HSE06 predicts that Ge6S5Se (space group C2/m) (remark: doubtful: the gap is so narrow that the bands may be crossed or inverted) has a theoretical E_g of 0.14 eV.

TM predicts that TeO3 (space group R-3c) (-3% biaxial strain in the (0001) plane, other dimensions held) has an E_strain of 16.61 meV per atom and an avg. in-plane stress (+ = tension) of -7.851 GPa.

r²SCAN gives YZrAg2 (space group Amm2) an atomic volume of 22.2 Å³/atom.

rVV10 predicts that LiMn3S4F2 (space group P-3m1) (-1% uniaxial strain along [11-20]) has an atomic volume of 16.1 Å³/atom.

BEEF-vdW predicts that Mo2Si2C (space group P6_3/mmc) (keeping the Mo2Ga2C lattice) has a N(E) within ~0.2 eV of E_F of 0.619 states/eV per atom.

r2SCAN+SOC gives Ga5AlPSb5 (space group P3m1) (on the lattice of Ga5AlPAs5) a theoretical E_g of 0.00 eV.

PBEsol predicts that Sc3Bi2Se (space group Immm) (remark: without LO-TO splitting) has a maximum zone-center phonon frequency (no LO-TO splitting) of 227 1/cm.

PBEsol predicts that Ca2RhAl3 (space group R-3m) has an intrinsic resistivity at 300 K of 20.2 micro-ohm cm.

r²SCAN predicts that CaPtGe (space group P6_3/mmc) has a N(E) within ~0.2 eV of E_F of 0.527 states/eV per atom, a free-carrier plasma energy averaged over all directions of 5.675 eV, a Drude plasma frequency for light polarized in the basal plane of 6.157 eV, a ħω_p,c of 4.561 eV, an orientationally averaged ρλ figure of merit of 11.62 10⁻¹⁶ Ω m² and a basal-plane ρλ of 10.56 10⁻¹⁶ Ω m².

r²SCAN predicts that In6GaAs3Sb4 (space group Cm) (under 2 GPa) has an a-axis lattice constant of 19.15 angstrom, a cell length b of 4.406 angstrom, a c-axis lattice parameter of 10.76 angstrom, a calculated density of 5.793 g/cm^3, an average nearest-neighbor distance of 2.641 angstrom and a distance from arsenic to the closest atom in its first coordination shell of 2.459 angstrom.

rev-vdW-DF2 gives Ti4SiCN2 (space group Pmm2) (remark: doubtful: the average over energy may be far from the value at the Fermi level itself, and can even change the other way) a N(E) within ~0.2 eV of E_F of 0.458 states/eV per atom.

r²SCAN predicts that Hf2CCd (space group R3m) (keeping the Hf2CSn lattice) has a N(E) within ~0.2 eV of E_F of 0.540 states/eV per atom, a mean magnitude of the group velocity on the Fermi surface of 3.903 10⁵ m/s, a free-carrier plasma energy averaged over all directions of 3.990 eV, a Drude plasma frequency for light polarized in the basal plane of 4.565 eV, a ħω_p,c of 2.467 eV and an orientationally averaged ρλ figure of merit of 15.46 10⁻¹⁶ Ω m².

rVV10 gives Cd4Br5Cl3 (space group Pm) a ΔH_f of -1.18 eV atom⁻¹.

HSE06 predicts that SrAgIn (space group Imm2) has a lowest ω_opt(Γ) (< 0 if imaginary) of 56.19 1/cm.

HISS+SOC predicts that Hg2Zn2SSe3 (space group R3m) has a theoretical lowest direct band-gap energy E_dir of 0.854 eV.

BEEF-vdW gives Ta2Nb2Pt (space group Cm) ([010] axis strained uniaxially by +2.4%) an atomic volume of 17.8 Å³/atom.

PBEsol gives Na2CaSnSTe3 (space group Cm) (under biaxial strain of +3% in the (100) plane, other dimensions fixed) (remark: doubtful) a total (electronic + ionic) dielectric constant of 7.8.

HSE06 predicts that rock-salt ScN (space group Fm-3m) (-3% biaxial strain in the (110) plane) has a lowest ω_opt(Γ) (< 0 if imaginary) of 309.9 1/cm.

B3LYP+SOC gives pyrochlore Ca2Ta2O7 ([111] axis strained uniaxially by -4.5%) a theoretical E_g of 3.92 eV.

HSE06 gives Ag2ScBSe4 (space group I-4) an electron effective mass m* of 1.02 m_e.

PBEsol predicts that Ga2Sc2AlN5 (space group R3m) has a lowest ω_opt(Γ) (< 0 if imaginary) of 100.8 1/cm.

PBEsol predicts that Mg2VO4 (space group C2/m) has a magnetization M of 0.14 Bohr magnetons per atom.

r²SCAN gives HfRh2Ni (space group P4/mmm) a N(E) within ~0.2 eV of E_F of 0.953 states/eV per atom and a mean magnitude of the group velocity on the Fermi surface of 3.345 10⁵ m/s.

CHGNet 0.3.0 (machine-learned potential) predicts that W8Hg (space group I4/mmm) ([001] axis strained uniaxially by +1.2%) (remark: without LO-TO splitting) has a maximum zone-center phonon frequency (no LO-TO splitting) of 169 1/cm.